Calculated properties

Calculations on the hydrogen interstitial paired with lanthanum incorporated on the zirconium sublattice in zircon (ZrSiO4) with PBE0 yield a binding energy (positive if they attract) (La_Zr(+1) + H_i(+1) → La_Zr–H_i(+2)) of 0.21 eV, a binding energy (positive if they attract) (La_Zr(-1) + H_i(+1) → La_Zr–H_i(0)) of 0.48 eV and a binding energy (positive if they attract) (La_Zr(-1) + H_i(-1) → La_Zr–H_i(-2)) of -0.03 eV. Calculations on the (10-11) surface plane of CdI2-type magnesium diiodide (I-terminated, with Mg beneath, from the bulk band edges) with HSE06 yield an ionization potential of 7.46 eV. With r²SCAN, we obtain for the (100) surface of Zr4Ir2N (space group Fd-3m) (ending in 4 Zr over Zr) a work function of 3.46 eV. Calculations on an oxygen-site vacancy in La2As4O9 (space group P-1) (on the 2i (0.15, 0.6, 0.64) site) with HSE06 (remark: further charges may be stable) yield a transition level above valence band (+2/0) of 2.27 eV, a transition level below conduction band (+2/0) of 2.39 eV, a transition level above valence band (0/-1) of 3.65 eV, a transition level below conduction band (0/-1) of 1.01 eV, a transition level above valence band (-1/-2) of 3.74 eV and a transition level below conduction band (-1/-2) of 0.92 eV.